{"compound": "SbGaS2Te", "space_group": "Imm2", "method": "PET-OMAD-S (machine-learned potential)", "remark": "without LO-TO splitting", "highest zone-center phonon [cm-1]": 326}
{"compound": "Li6S2HI", "space_group": "C2", "system": "-3% biaxial strain in the (001) plane", "method": "PBEsol", "lattice constant a [Å]": 6.464, "lattice constant b [Å]": 5.853, "lattice constant c [Å]": 9.329, "density [g/cm³]": 2.210, "mean distance to the nearest neighbour [Å]": 2.178, "shortest distance from H to its first shell of neighbours [Å]": 1.821}
{"compound": "LaScAl2O6", "space_group": "Imm2", "system": "at 1.5 GPa", "method": "PBEsol", "volume [Å³/atom]": 10.1}
{"compound": "MgCdZn4O6", "space_group": "Cm", "method": "SevenNet-l3i5 (machine-learned potential)", "shear modulus (Hill average) [GPa]": 34.96, "Young's modulus (Hill average) [GPa]": 95.58, "Poisson's ratio (Hill average)": 0.367, "longitudinal speed of sound in a polycrystal [km/s]": 5.643, "transverse speed of sound in a polycrystal [km/s]": 2.586, "elastic Debye temperature [K]": 368.2}